r2SCAN run on Ni3P (Cmcm), (001) surface, 16.4 Å film finished: work function = 4.07 eV
r2SCAN run on Pt2Au (P-3m1), (0001) surface, 7.0 Å film (remark: doubtful) finished: work function = 6.07 eV
LDA run on (110) Zr3Ti2Zn surface (P4/mmm, No. 123), 4.3 Å thin film finished: work function = 4.03 eV
HSE03 run on Zr3O2, (10-11) surface slab, approximately 12 Å thick (remark: doubtful: this k-mesh is coarse for a metal) finished: work function = 2.80 eV
LDA run on (110) Ti3Cu2Al4 surface (C2/m, No. 12), 11.2 Å thin film finished: work function = 3.94 eV
PBEsol+D3(BJ) run on (001) In2Al surface (C2/c, No. 15), 8.9 Å thin film finished: work function = 3.97 eV
HSE06 run on (100) Ti2MoAl3 surface (Cmmm, No. 65), 6.1 Å thin film finished: work function = 4.31 eV
r2SCAN run on (11-20) TaNiSi surface (R-3m, No. 166), 3.9 Å thin film finished: work function = 4.36 eV
TASK run on (11-20) SrPdSb surface (P-6m2, No. 187), 4.5 Å thin film finished: work function = 3.82 eV
r²SCAN+rVV10 run on (110) RuIr4Co3 surface (P4/mmm, No. 123), 7.5 Å thin film (remark: doubtful) finished: work function = 5.10 eV
r2SCAN run on (001) MnCoPt2Ni2 surface (P2/m, No. 10), 12.7 Å thin film finished: work function = 4.85 eV
HSE06 run on MoVSe2Te2 (Pm, No. 6), 2D sheet, 3-layer (remark: doubtful) finished: work function = 5.96 eV
PBEsol run on (10-10) Ti2AlN MAX phase surface, 7.7 Å thin film finished: work function = 3.95 eV
HSE06 run on (110) NbMnIrAl surface (F-43m, No. 216), 4.3 Å thin film (remark: doubtful) finished: work function = 4.41 eV
PBEsol run on (110) Hf2TaRu surface (P4/mmm, No. 123), 4.5 Å thin film finished: work function = 4.01 eV
r²SCAN+SOC run on LaRu2SiAs (I4mm), (100) surface, 12.6 Å film finished: work function = 4.01 eV
HSE06 run on KOsOCl4, Cs incorporated on the K sublattice (Cs_K) in a sheet, 1 out of 4 (remark: doubtful: this k-mesh is coarse for a metal) finished: work function = 7.12 eV
r²SCAN+rVV10 run on (101) Nb5Cr4Fe surface (P4/mmm, No. 123), 9.0 Å thin film finished: work function = 3.97 eV
r2SCAN run on (10-11) MgPd3Au3 surface (P6_3/m, No. 176), 7.6 Å thin film finished: work function = 4.51 eV
PBEsol run on (110) Heusler ScNi2Ga surface, 6.3 Å thin film finished: work function = 4.07 eV
r2SCAN run on (110) ZrNb3C2N2 surface (P4/mmm, No. 123), 11.1 Å thin film finished: work function = 3.21 eV
SOGGA run on Y2FeGa6, (111) film, about 15 Å thick (on the ordered crystal's own axes) (remark: doubtful) finished: work function = 4.16 eV
r2SCAN run on (11-20) ZrCo2P2 surface (P-3m1, No. 164), 3.6 Å thin film finished: work function = 4.37 eV
HSE06 run on (100) HfIrGe surface (Pnma, No. 62), 9.7 Å thin film finished: work function = 3.10 eV